Relaxed structures from a DFT study of the reaction Ni(CH2CHCH2)2* → Ni(CH2CHCH2)* + CH2CHCH2* on Ni/Si-terminated NiSi(111) precovered with 2.6 N(CH3)2 per nm²

They can include metastable forms and reference structures, such as a clean host or a free molecule. Learned potentials proposed many of the starting structures, and made any amorphous part.

A slab (C6H18N3Ni42Si48), relaxed in rev-vdW-DF2 with the first 51 atoms held:
117
Lattice="12.2077 0 0 -3.6401 9.4845 0 0 0 25" pbc="T T F"
Si 10.925 0.632 6
Si 5.643 3.794 6
Si 0.36 6.955 6
Ni 10.224 2.833 6.214
Ni 4.942 5.995 6.214
Ni -0.341 9.156 6.214
Si 5.426 0.475 6.349
Si 0.144 3.637 6.349
Si 7.069 6.798 6.349
Si 1.746 1.488 6.425
Si 8.671 4.65 6.425
Si 3.389 7.811 6.425
Ni 3.874 2.291 6.56
Ni -1.409 5.453 6.56
Ni 5.516 8.614 6.56
Si 8.455 1.331 6.774
Si 3.172 4.492 6.774
Si -2.11 7.654 6.774
Ni 6.365 2.25 7.511
Ni 1.083 5.412 7.511
Ni 8.008 8.573 7.511
Ni -0.119 1.743 7.78
Ni 6.806 4.905 7.78
Ni 1.523 8.066 7.78
Si 9.998 2.662 8.517
Si 4.716 5.824 8.517
Si -0.567 8.985 8.517
Ni 2.372 1.702 8.731
Ni 9.297 4.863 8.731
Ni 4.015 8.025 8.731
Si 6.102 0.357 8.942
Si 4.499 2.505 8.866
Si 0.82 3.518 8.942
Si -0.783 5.667 8.866
Si 7.745 6.68 8.942
Si 6.142 8.828 8.866
Ni 8.229 1.16 9.077
Ni 2.947 4.321 9.077
Ni -2.336 7.483 9.077
Si 0.603 0.2 9.291
Si 7.528 3.361 9.291
Si 2.246 6.522 9.291
Ni 10.721 1.119 10.028
Ni 5.438 4.28 10.028
Ni 0.156 7.441 10.028
Ni 4.236 0.612 10.296
Ni -1.046 3.773 10.296
Ni 5.879 6.934 10.296
Si 2.147 1.531 11.033
Si 9.072 4.692 11.033
Si 3.789 7.854 11.033
Ni 6.738 0.571 11.242
Ni 8.356 6.894 11.247
Ni 1.42 3.727 11.254
Si 8.873 1.413 11.424
Si 3.581 4.515 11.425
Si -1.706 7.669 11.417
Si 6.815 8.712 11.431
Si 5.183 2.371 11.481
Si -0.115 5.544 11.465
Ni 0.39 0.013 11.569
Ni 7.324 3.183 11.569
Ni 2.038 6.332 11.559
Si -0.358 2.224 11.778
Si 6.605 5.382 11.757
Si 1.337 8.555 11.797
Ni -0.783 9.465 12.54
Ni 4.476 6.308 12.64
Ni 3.274 2.599 12.837
Ni 9.657 3.173 12.808
Ni 4.937 8.912 12.805
Ni -2.003 5.779 12.854
Si 6.584 0.322 13.637
Si 1.24 3.458 13.629
Si 8.158 6.562 13.613
Ni 7.408 8.819 13.628
Ni 5.738 2.528 13.704
Ni 0.467 5.718 13.653
Si 0.956 0.05 13.92
Si 9.539 1.151 13.905
Ni -0.481 1.857 13.949
Ni 6.397 5.012 13.907
Si 2.56 6.454 13.893
Si 4.202 4.352 13.993
Si -1.054 7.558 14
Ni 1.134 8.235 13.997
Si 4.205 0.941 14.25
Si -1.088 4.162 14.333
Si 5.828 7.301 14.288
Si 7.816 3.176 14.377
H 9.3 5.601 16.034
N 5.645 7.319 16.024
N 7.949 3.177 16.127
N -1.206 4.358 16.063
H 3.704 6.491 16.155
H 9.562 1.828 16.347
H 6.445 4.646 16.346
H 7.633 7.977 16.309
H 0.467 3.133 16.469
C -2.039 5.381 16.669
H -1.474 6.324 16.831
C 4.427 7.05 16.766
C 8.716 2.235 16.921
C 6.971 3.884 16.942
C 6.711 7.816 16.884
C -0.141 3.911 16.951
H 3.937 7.986 17.1
H 0.526 4.749 17.239
H 8.087 1.387 17.263
H 6.431 8.782 17.349
H 6.211 3.192 17.358
H 9.799 5.038 17.652
H 4.652 6.442 17.662
H 6.915 7.094 17.697
H 9.129 2.733 17.818
H 7.472 4.391 17.788
H -0.571 3.483 17.876
